Formula; Space group; Case; Functional; Remark; Result
clean (010)-oriented NiSi surface (Pnma convention, b shorter than a and c); -; "Si atom (bonded to 3 H, and to 2 Ni of the surface; one of 2 alike) of intact adsorbed Si2H6, θ = 0.89 nm⁻²"; PBEsol ΔSCF on r2SCAN+rVV10 geometries; "not checked against measurements; the thin slab distorts; the surface is metastable, as it has a lower form; at best metastable, as a reacted form is lower"; core-level Si 2p3/2 binding-energy shift (relative to Si bonded to 3 H and Si in gaseous Si2H6, after adding the adsorbate-free surface's work function) -1.96 eV
gas-phase reaction AsH2(OtBu) → AsH2(OH) + Me2C=CH2; -; -; transition-state theory on ωB97M(2)//PBE0-D3(BJ); not checked against measurements; "log10 of the high-pressure rate constant in s⁻¹ (200 °C) -12.0; log10 of the high-pressure rate constant in s⁻¹ (300 °C) -7.4; log10 of the high-pressure rate constant in s⁻¹ (400 °C) -4.2"
CH₂CH* fragmentation step giving CH₂* + CH* on an Cu(111) slab; -; -; harmonic transition-state theory on RPBE//rev-vdW-DF2; -; "log10 of the forward rate constant in s⁻¹ (200 °C) -4.9; log10 of the forward rate constant in s⁻¹ (300 °C) -1.9; log10 of the forward rate constant in s⁻¹ (400 °C) 0.3; log10 of the backward rate constant in s⁻¹ (300 °C, per site at unit coverages) 10.5"
post-reactive complex for GaF₃ + Al(C₂H₅)₃ → Ga(C₂H₅)F₂ + Al(C₂H₅)₂F (ligand exchange, gas phase); -; singlet state; ωB97X-D3(BJ); -; "Al-F distance (bond that the reaction forms) 1.83 Å; Al-F Mayer bond order (bond that the reaction forms) 0.58"
low-density a-InGaZnO₄ model with ρ = 5.24 g·cm⁻³; -; "O atom (bonded to 2 In and 1 Ga; 3.52 Å from the defect) at interstitial H (charge -1; as a hydroxyl; nearest metals In at 2.5 Å, In at 2.7 Å, Zn at 2.8 Å, In at 2.8 Å and In at 3.1 Å)"; HSE06 on r2SCAN geometries; "such values missed their lab check; a learned potential made the glass; metals trap two of the electrons, and in HSE06 such forms are almost never as stable as charge +1; includes a lasting rearrangement of the glass"; quadrupole coupling C_Q of ¹⁷O 5.73 MHz
fluorine-passivated wurtzite ZnO(101̄0) with 11.9 fluorine atoms per nm²; -; ligand transfer F* + NbCl5 → Cl* + NbFCl4, which hands Cl to a top Zn atom (originally bonded to 4 F and 1 O), surface unit cell of 1.34 nm²; transition-state theory on r2SCAN+rVV10; "this method missed its lab check on barriers; a higher saddle may lie on the way; a ligand has nearly transferred in the adsorbed state; a lower path may exist; much of the barrier may be the way back from a partly reacted state; the products lie above the transition state; the surface is metastable, as it has a lower form"; "log10 of the rate constant of crossing the barrier in s⁻¹ (from the adsorbed state, 150 °C) 9.3; log10 of the rate constant of crossing the barrier in s⁻¹ (from the adsorbed state, 250 °C) 10.0; log10 of the rate constant of crossing the barrier in s⁻¹ (from the adsorbed state, 350 °C) 10.4"
HOAc on a clean TiN(100) surface; -; 0.86 intact molecules per nm²; r2SCAN+rVV10; -; "net Bader charge on the adsorbate -0.11 e; work function change on adsorption -0.39 eV"
gas-phase dissociative electron attachment e⁻ + MnCpF → MnF⁻ + Cp; -; -; ωB97M-V//ωB97X-D3(BJ); not checked against measurements; thermochemical threshold energy at 0 K 2.01 eV
cubic W; Im3̄m; unsupported 0.73-nm-thick nanosheet with (111) faces, made, 8-layer slab; PBEsol on rescaled r2SCAN geometries; functionals differ widely on its moments; largest atomic magnetic moment 0.00 μB
H-covered Si(001)-2×1; -; "band of the rock of SiH2 bonded to two Si (the higher in wavenumber of 2 such; one mode per cell) at the reacting site before the step H* + H* → H2(g) (with both atoms from the first of two neighbouring top atoms that aren't dimerised (SiH-H and SiH-H); each site atom also has an outer H), 2.4 nm² cell"; r2SCAN+rVV10; "not checked against measurements; this method's intensities are noisy on Si and Ge, and weak ones by twofold or more; less sure, as it couples to atoms that were held"; infrared intensity (per cell, field normal to the surface) 0.3 km/mol
the reaction OSiO* → SiO* + O* on Ni-terminated δ-Ni2Si(100) (axes b < a < c); -; -; harmonic transition-state theory on optB88-vdW//rev-vdW-DF2; the same calculation in rev-vdW-DF2 missed its lab check on barriers; "log10 of the forward rate constant in s⁻¹ (200 °C) 5.8; log10 of the forward rate constant in s⁻¹ (300 °C) 7.1; log10 of the forward rate constant in s⁻¹ (400 °C) 8.0; log10 of the backward rate constant in s⁻¹ (300 °C, per site at unit coverages) 10.6"
Mo(CO)₂(NO)* fragmentation step giving Mo(CO)₂* + NO* on an Mo(111) slab; -; -; RPBE//rev-vdW-DF2; this method puts whole depositions too far uphill; reaction energy (each species adsorbed separately) 0.05 eV
gaseous SiMe2(OMe)⁺; -; singlet, cation of: methoxodimethylsilicon; ωB97X-D3(BJ); -; zero-point energy 3.183 eV
MoO2Cl2 adsorbed on Ru(0001), with a full layer of H in fcc hollows; -; coverage 0.99 per nm², intact; r2SCAN+rVV10; -; "shortest nonbonded distance from adsorbate O to surface Ru 3.33 Å; largest change in Mo-O bond length on adsorption 0.006 Å; largest change in Mo-Cl bond length on adsorption 0.002 Å"
W6 cluster adsorbed on clean TiC(100); -; lowest-energy isomer identified, without surface reaction; RPBE; "the same calculation in r2SCAN+rVV10 missed its lab check; rests on an intact structure that is metastable against reacting with the surface"; energy to split into adsorbed clusters of 3 and 3 atoms 3.51 eV
clean (001) surface of C54-TiSi₂; -; tricarbonyl(cycloheptatriene)molybdenum adsorbed, 1.57 nm² surface unit cell; optB88-vdW//r2SCAN+rVV10; "not checked against measurements; a lower, reacted state exists; includes a rearrangement of the surface; the adsorbed molecule has a nearly broken bond; the slab has a lower form"; molecular adsorption energy (negative if bound) -2.99 eV
interstitial Na in a-SiOₓ with stoichiometry parameter x = 1.75; -; defect charge +1, ensemble average over cells; DD-PBE0 on r2SCAN geometries; "not checked against measurements; the glass is a bond-switching model"; barrier to migrate 10 Å from its lowest site 0.64 eV
gaseous SiCl(NMe2)2; -; name: chlorobis(dimethylamido)silicon; ωB97X-D3(BJ); -; "Si-Cl distance 2.095 Å; shortest Si-N distance (center to ligand) 1.712 Å; longest Si-N distance (center to ligand) 1.719 Å; smallest Cl-Si-N angle 106 degrees; largest Cl-Si-N angle 113 degrees; N-Si-N angle 108 degrees"
Pca2₁ ZrO₂; -; coherent (nucleation-free) switching via the tetragonal phase, (111) film, +3% biaxial strain; PBEsol; "the same calculation in r2SCAN+rVV10 missed its lab check; the tetragonal structure is no minimum here, so the path may pass by others; real films switch at far lower fields"; "intrinsic coercive field from the path's steepest slope (forward) 4.8 MV/cm; intrinsic coercive field from the path's steepest slope (backward) 4.8 MV/cm"
cubic CoSi₂; Fm3̄m; Alᵢ diffusion; optB86b-vdW on r2SCAN geometries; not checked against measurements; "migration barrier (in all three dimensions) 2.71 eV; solution energy at the highest saddle (against bulk Al) 3.83 eV"
cubic ScAl₃; Pm3̄m; Cl interstitial defect (Clᵢ), chlorine in its most stable position, adjacent to 4 Al and 2 Sc, with off-site displacement of host Al; r2SCAN; -; "vibrational energy ħω of Cl in the fixed host (lowest of three modes) 16 meV; vibrational energy ħω of Cl in the fixed host (middle of three modes) 26 meV; vibrational energy ħω of Cl in the fixed host (highest of three modes) 38 meV"
the gas-phase reaction InH2(SiH3) → InH + SiH4; -; -; transition-state theory on r2SCAN-D4//PBE0-D3(BJ); not checked against measurements; "log10 of the high-pressure rate constant in s⁻¹ (200 °C) -2.7; log10 of the high-pressure rate constant in s⁻¹ (300 °C) -0.2; log10 of the high-pressure rate constant in s⁻¹ (400 °C) 1.6"
gas-phase dissociation TiCl4(PMe3) → TiCl4 + PMe3; -; -; r2SCAN-D4//ωB97X-D3(BJ); not checked against measurements; bond dissociation energy at 0 K 0.83 eV
the gas-phase oxidative addition Ru(dmbd)(CO)2 + Si2H6 → Ru(SiH3)2(dmbd)(CO)2; -; dmbd: 2,3-dimethylbutadiene; ωB97X-D3(BJ); the bond is only partly broken in the product; Hirshfeld charge on the Ru in the product 0.24 e
amorphous In-Ga-Zn oxide (In:Ga:Zn = 2:1:3); -; "O atom (neighbours Zn at 1.92 Å (which has 4 O), In at 2.03 Å (4 O), In at 2.09 Å (6 O); 3.18 Å from the defect) at an O vacancy (charge +1; the missing O was bonded to 1 In and 2 Zn; nearest metals Zn at 1.6 Å, In at 2.0 Å, Zn at 2.5 Å, Zn at 3.3 Å and Zn at 3.4 Å)"; r2SCAN; "a learned potential made the glass; the structure isn't a minimum in HSE06; it may ionize in a larger cell; this form is never the stable one in HSE06"; "net s spin on the atom (in its PAW sphere) 0.006 electrons; net p spin on the atom (in its PAW sphere) 0.070 electrons"
substitutional N at the O site in a-InGaZnO with In:Ga:Zn = 3:2:1; -; O site coordinated by one Ga (1.87 Å), two Zn (2.04, 2.09 Å) and one In (2.10 Å) in the pristine host; r2SCAN; "a learned potential made the glass; not checked against measurements, and a related check on crystals missed; a single hole may be bound too weakly; one site in one model; includes a lasting rearrangement of the glass"; effective correlation energy U 0.25 eV
a-Si₃N₄ surface bearing 4.3 NH₂ groups and 4.3 NH groups per nm²; -; (dimethylamino)trimethylsilane adsorbed, 1.16 nm² surface unit cell; optB88-vdW//r2SCAN+rVV10; "not checked against measurements; one patch of a glass that a learned potential made; the slab has a lower form"; molecular adsorption energy (negative if bound) -0.85 eV
Ca and Hf co-doped wurtzite Al₀.₆₇Sc₀.₃₃N (2.08% and 2.08% of cation sites, respectively); -; zero external stress, random alloy modelled by one Al₃₀Sc₁₆HfCaN₄₈ SQS; r2SCAN+rVV10; -; "effective coordination number of Al 4.0; mean bond length of Al 1.909 Å; effective coordination number of Sc 4.0; mean bond length of Sc 2.077 Å; effective coordination number of Ca 3.9; mean bond length of Ca 2.247 Å"
gas-phase dissociation InH2(iPr) → InH(iPr) + H; -; -; r2SCAN-D4//ωB97X-D3(BJ); not checked against measurements; bond dissociation energy at 0 K 2.82 eV
Ir_Al in NiAl(110) (top surface layer, Al/Ni-terminated); -; -; BEEF-vdW on rescaled rev-vdW-DF2 geometries; the same calculation in rev-vdW-DF2 missed its lab check on pure metals; "substitution energy (Ir taken from solid Ir, Al returned to solid Al) 1.55 eV; segregation energy (from the like site 4.2 Å deep, negative if this site is favored) 0.19 eV"
amorphous SiO2 with 1.4 free OH per nm²; -; etch step (*O)3SiF + HF(g) → (*O)2SiF2 + *OH (HF breaking the Si-O back bond, with a neighbouring group of the surface as the proton's relay), at the Si that starts bonded to F at 1.58, O at 1.63, O at 1.63 and O at 1.65 Å, whose 1.63 Å bond breaks, 1.45 nm² cell; transition-state theory on HSE06-D3(BJ)//r2SCAN+rVV10 with a ωB97M-V cluster correction; "r2SCAN+rVV10 missed its lab check on barriers; one patch of a glass that a learned potential made; one site of one small amorphous model; other bonds change too; the surface is metastable, as it has a lower form"; "log10 of the rate of crossing the barrier in s⁻¹ (from the gas at 1 Torr, per free site, 25 °C) -17.5; log10 of the rate of crossing the barrier in s⁻¹ (from the gas at 1 Torr, per free site, 250 °C) -8.6; log10 of the rate of crossing the barrier in s⁻¹ (from the gas at 1 Torr, per free site, 600 °C) -3.8; log10 of the rate constant of crossing the barrier in s⁻¹ (from the adsorbed state, 25 °C) -14.1; log10 of the rate constant of crossing the barrier in s⁻¹ (from the adsorbed state, 250 °C) -2.7; log10 of the rate constant of crossing the barrier in s⁻¹ (from the adsorbed state, 600 °C) 3.4"
the gas-phase dissociation MoCl2Br3 → MoCl2Br2 + Br; -; -; CCSD(T)//ωB97X-D3(BJ); "not checked against measurements; some of this molecule's thresholds have a large triples correction"; bond dissociation energy at 0 K 1.26 eV